DFT results

1. dissociation of adsorbed CCHCHC to adsorbed CHCHC and C on the Al termination of γ-TiAl(110): harmonic transition-state theory on RPBE//rev-vdW-DF2 log10 of the forward rate constant in s⁻¹ (200 °C) -3.1, log10 of the forward rate constant in s⁻¹ (300 °C) -0.4, log10 of the forward rate constant in s⁻¹ (400 °C) 1.6, log10 of the backward rate constant in s⁻¹ (300 °C, per site at unit coverages) 5.1
2. Mo(OH)Cl₄* dissociation to MoOCl₄* + H* over the hexagonal MoSi₂(10-11) surface with Si termination: harmonic transition-state theory on r²SCAN+rVV10//rev-vdW-DF2 (remark: the same calculation in rev-vdW-DF2 missed its lab check on barriers; the surface itself rearranges) log10 of the forward rate constant in s⁻¹ (200 °C) 3.9, log10 of the forward rate constant in s⁻¹ (300 °C) 5.6, log10 of the forward rate constant in s⁻¹ (400 °C) 6.7, log10 of the backward rate constant in s⁻¹ (300 °C, per site at unit coverages) 0.9
3. reaction Mo(EtCp)* → Mo* + (EtCp)* on Mo(110): harmonic transition-state theory on rev-vdW-DF2 (remark: this method missed its lab check on barriers) log10 of the forward rate constant in s⁻¹ (200 °C) 9.8, log10 of the forward rate constant in s⁻¹ (300 °C) 10.4, log10 of the forward rate constant in s⁻¹ (400 °C) 10.8, log10 of the backward rate constant in s⁻¹ (300 °C, per site at unit coverages) 10.2
4. reaction Ni(CH3CH(CH3)NCHCHNC(CH3)CH3)(iPr-dad)* → Ni(iPr-dad)* + CH3CH(CH3)NCHCHNC(CH3)CH3* on Ni/Si-terminated NiSi(111), iPr-dad: 1,4-diisopropyl-1,4-diazabutadiene: harmonic transition-state theory on RPBE//rev-vdW-DF2 (remark: close to its periodic image, so may depend on the cell's size; the barrier may be far too high, as the path may not begin at the reactant's lowest pose; no saddle was found on the path) log10 of the forward rate constant in s⁻¹ (200 °C) -3.7, log10 of the forward rate constant in s⁻¹ (300 °C) -1.2, log10 of the forward rate constant in s⁻¹ (400 °C) 0.6
5. EtCp* + O* → cyclo[C(CHCH₃)CHCHCHCH]* + OH* on Co(0001): harmonic transition-state theory on rev-vdW-DF2 (remark: this method missed its lab check on barriers) log10 of the forward rate constant in s⁻¹ (200 °C, per site at unit coverages) 2.3, log10 of the forward rate constant in s⁻¹ (300 °C, per site at unit coverages) 4.2, log10 of the forward rate constant in s⁻¹ (400 °C, per site at unit coverages) 5.5, log10 of the backward rate constant in s⁻¹ (300 °C, per site at unit coverages) 5.1
6. cyclo[CH(SiCl₂)CHCHCHCH]* → Cp(ads) + SiCl₂* on the Si-terminated (111) surface of NiSi₂: harmonic transition-state theory on rev-vdW-DF2 (remark: this method missed its lab check on barriers; a much lower path may exist) log10 of the forward rate constant in s⁻¹ (200 °C) -1.4, log10 of the forward rate constant in s⁻¹ (300 °C) 1.4, log10 of the forward rate constant in s⁻¹ (400 °C) 3.3, log10 of the backward rate constant in s⁻¹ (300 °C, per site at unit coverages) 5.1
7. CCH₂CH₂CCCHCHC* → CCH₂CH₂C* + CCHCHC* on Ir(111) precovered with 5.8 O atoms/nm², supercell area of 1.03 nm²: harmonic transition-state theory on rev-vdW-DF2 (remark: this method missed its lab check on clean surfaces' barriers; the layer rearranges into a higher form than its reference, and a lower one may exist; the barrier may be too high, as the path starts above the reactants' lowest state) log10 of the forward rate constant in s⁻¹ (200 °C) -1.8, log10 of the forward rate constant in s⁻¹ (300 °C) 0.9, log10 of the forward rate constant in s⁻¹ (400 °C) 2.8
8. decomposition of the SiO adsorbate to O and Si adatoms on mixed Al/Sc-terminated Al₃Sc(111): harmonic transition-state theory on rev-vdW-DF2 (remark: this method missed its lab check on barriers) log10 of the forward rate constant in s⁻¹ (200 °C) 11.2, log10 of the forward rate constant in s⁻¹ (300 °C) 11.4, log10 of the forward rate constant in s⁻¹ (400 °C) 11.6, log10 of the backward rate constant in s⁻¹ (300 °C, per site at unit coverages) 0.9, log10 of the reaction probability per collision from the gas (300 °C) 0.0
9. reaction Ru(dmbd)(CO)3* → Ru(dmbd)(CO)2* + CO* on Ru(0001), dmbd: 2,3-dimethylbutadiene: harmonic transition-state theory on optB88-vdW//rev-vdW-DF2 (remark: the same calculation in rev-vdW-DF2 missed its lab check on barriers; a ligand is bound by another atom than usual) log10 of the forward rate constant in s⁻¹ (200 °C) 9.4, log10 of the forward rate constant in s⁻¹ (300 °C) 10.0, log10 of the forward rate constant in s⁻¹ (400 °C) 10.4
10. *BHCl₂ → *BHCl + *Cl over Rh(111): harmonic transition-state theory on rev-vdW-DF2 (remark: this method missed its lab check on barriers; further bonds break past the saddle) log10 of the forward rate constant in s⁻¹ (200 °C) 11.8, log10 of the forward rate constant in s⁻¹ (300 °C) 12.0, log10 of the forward rate constant in s⁻¹ (400 °C) 12.1, log10 of the backward rate constant in s⁻¹ (300 °C, per site at unit coverages) 9.8, log10 of the reaction probability per collision from the gas (300 °C) 0.0
11. AlF₃* → AlF₂* + F* on Al/Co-terminated CoAl(110): harmonic transition-state theory on rev-vdW-DF2 (remark: this method missed its lab check on barriers) log10 of the forward rate constant in s⁻¹ (200 °C) 6.4, log10 of the forward rate constant in s⁻¹ (300 °C) 7.6, log10 of the forward rate constant in s⁻¹ (400 °C) 8.5, log10 of the backward rate constant in s⁻¹ (300 °C, per site at unit coverages) 11.4, log10 of the reaction probability per collision from the gas (300 °C) 0.0
12. reaction TiCp(NH)Cl2* → TiCpNCl2* + H* on N/Ti-terminated TiN(100): harmonic transition-state theory on r²SCAN+rVV10//rev-vdW-DF2 (remark: the same calculation in rev-vdW-DF2 missed its lab check on barriers) log10 of the forward rate constant in s⁻¹ (200 °C) 2.9, log10 of the forward rate constant in s⁻¹ (300 °C) 4.6, log10 of the forward rate constant in s⁻¹ (400 °C) 5.8, log10 of the backward rate constant in s⁻¹ (300 °C, per site at unit coverages) 7.2
13. elementary step SiH₂* + * → SiH* + H* on tetragonal WSi₂(112) with Si termination: harmonic transition-state theory on r²SCAN+rVV10//rev-vdW-DF2 (remark: the same calculation in rev-vdW-DF2 missed its lab check on barriers; the barrier may be too low, as DFT didn't follow the whole path) log10 of the forward rate constant in s⁻¹ (200 °C) 6.3, log10 of the forward rate constant in s⁻¹ (300 °C) 7.4, log10 of the forward rate constant in s⁻¹ (400 °C) 8.2, log10 of the backward rate constant in s⁻¹ (300 °C, per site at unit coverages) 5.3
14. reaction HfBr* → Hf* + Br* on Si-terminated HfSi(210) (axes b < c < a): harmonic transition-state theory on RPBE//rev-vdW-DF2 log10 of the forward rate constant in s⁻¹ (200 °C) 1.1, log10 of the forward rate constant in s⁻¹ (300 °C) 3.1, log10 of the forward rate constant in s⁻¹ (400 °C) 4.5, log10 of the backward rate constant in s⁻¹ (300 °C, per site at unit coverages) 11.2
15. CH₃NCH₂(ads) → CH₃NCH(ads) + H(ads) on Si-terminated NbSi₂(10-12): harmonic transition-state theory on r²SCAN+rVV10//rev-vdW-DF2 (remark: the same calculation in rev-vdW-DF2 missed its lab check on barriers) log10 of the forward rate constant in s⁻¹ (200 °C) 7.8, log10 of the forward rate constant in s⁻¹ (300 °C) 8.7, log10 of the forward rate constant in s⁻¹ (400 °C) 9.4, log10 of the backward rate constant in s⁻¹ (300 °C, per site at unit coverages) 6.6, log10 of the reaction probability per collision from the gas (300 °C) 0.0
16. the reaction Hhfac* → hfac* + H* on Cu(111), Hhfac: hexafluoroacetylacetone (enol), hfac: hexafluoroacetylacetonate: harmonic transition-state theory on r²SCAN+rVV10//rev-vdW-DF2 (remark: the same calculation in rev-vdW-DF2 missed its lab check on barriers) log10 of the forward rate constant in s⁻¹ (200 °C) 8.3, log10 of the forward rate constant in s⁻¹ (300 °C) 9.2, log10 of the forward rate constant in s⁻¹ (400 °C) 9.8, log10 of the backward rate constant in s⁻¹ (300 °C, per site at unit coverages) 3.5, log10 of the reaction probability per collision from the gas (300 °C) -2.6
17. the reaction CH2CCHCHCHCHCC* → CH2CCHCH* + CHCHCC* on Si-terminated PtSi(011) (axes b < a < c): harmonic transition-state theory on r²SCAN+rVV10//rev-vdW-DF2 (remark: the same calculation in rev-vdW-DF2 missed its lab check on barriers; a much lower path may exist) log10 of the forward rate constant in s⁻¹ (200 °C) -9.0, log10 of the forward rate constant in s⁻¹ (300 °C) -5.3, log10 of the forward rate constant in s⁻¹ (400 °C) -2.7, log10 of the backward rate constant in s⁻¹ (300 °C, per site at unit coverages) -9.1
18. reaction Ir(acac)* → Ir(CH3C(O)CHC(CH2)O)* + H* on Al/Ir-terminated IrAl(110), acac: acetylacetonate: harmonic transition-state theory on RPBE//rev-vdW-DF2 log10 of the forward rate constant in s⁻¹ (200 °C) 7.4, log10 of the forward rate constant in s⁻¹ (300 °C) 8.3, log10 of the forward rate constant in s⁻¹ (400 °C) 8.9, log10 of the backward rate constant in s⁻¹ (300 °C, per site at unit coverages) 5.6
19. SiH₃SiHSiH₃* → SiH₃SiH* + SiH₃* over Ni-terminated δ-Ni₂Si (100) (b < a < c): harmonic transition-state theory on optB88-vdW//rev-vdW-DF2 (remark: the same calculation in rev-vdW-DF2 missed its lab check on barriers; a bond is so stretched that an adsorbate may be little more than its pieces; the barrier may be too low, as DFT didn't follow the whole path; only an estimate, as no saddle converged) log10 of the forward rate constant in s⁻¹ (200 °C) 7.9, log10 of the forward rate constant in s⁻¹ (300 °C) 8.8, log10 of the forward rate constant in s⁻¹ (400 °C) 9.4
20. SiCl₂CH₃* decomposition to SiClCH₃* + Cl* on the Si termination of C49-TiSi₂(021) in the a < c < b cell setting: harmonic transition-state theory on RPBE//rev-vdW-DF2 (remark: the saddle is mainly another motion than the bond's breaking) log10 of the forward rate constant in s⁻¹ (200 °C) 6.4, log10 of the forward rate constant in s⁻¹ (300 °C) 7.4, log10 of the forward rate constant in s⁻¹ (400 °C) 8.1, log10 of the backward rate constant in s⁻¹ (300 °C, per site at unit coverages) 4.3
21. reaction Al(CH3)3* → Al(CH3)2* + CH3* on Al/Ni-terminated NiAl(110) precovered with 3.7 (Cp) per nm², supercell area of 1.64 nm²: harmonic transition-state theory on optB88-vdW//rev-vdW-DF2 (remark: the same calculation in rev-vdW-DF2 missed its lab check on clean surfaces' barriers; it may split as it lands; the barrier may be too high, as the path starts above the reactants' lowest state; the saddle has no imaginary mode on a rigid slab; the saddle is mainly another motion than the bond's breaking; may be too fast, as any rise to the separated fragments isn't counted) log10 of the forward rate constant in s⁻¹ (200 °C) -2.8, log10 of the forward rate constant in s⁻¹ (300 °C) -0.6, log10 of the forward rate constant in s⁻¹ (400 °C) 1.0
22. reaction Ti(N(CH3)2)2Cl* + Al(CH3)3Cl* → Ti(N(CH3)2)2(CH3)Cl* + Al(CH3)2Cl* on Al-terminated Al3Ti(110): harmonic transition-state theory on r²SCAN+rVV10//rev-vdW-DF2 (remark: the same calculation in rev-vdW-DF2 missed its lab check on barriers; may include the slab's own magnetism) log10 of the forward rate constant in s⁻¹ (200 °C, per site at unit coverages) -1.5, log10 of the forward rate constant in s⁻¹ (300 °C, per site at unit coverages) 0.8, log10 of the forward rate constant in s⁻¹ (400 °C, per site at unit coverages) 2.4
23. surface reaction SiH₂N(CH₃)₂_ads → N(CH₃)₂_ads + SiH₂_ads over W(110): harmonic transition-state theory on optB88-vdW//rev-vdW-DF2 (remark: the same calculation in rev-vdW-DF2 missed its lab check on barriers) log10 of the forward rate constant in s⁻¹ (200 °C) 10.0, log10 of the forward rate constant in s⁻¹ (300 °C) 10.7, log10 of the forward rate constant in s⁻¹ (400 °C) 11.1, log10 of the backward rate constant in s⁻¹ (300 °C, per site at unit coverages) 6.8
24. the reaction SiF2N(CH3)2* → SiFN(CH3)2* + F* on Si-terminated Mo3Si(110): harmonic transition-state theory on RPBE//rev-vdW-DF2 log10 of the forward rate constant in s⁻¹ (200 °C) 3.8, log10 of the forward rate constant in s⁻¹ (300 °C) 5.4, log10 of the forward rate constant in s⁻¹ (400 °C) 6.5, log10 of the backward rate constant in s⁻¹ (300 °C, per site at unit coverages) 8.6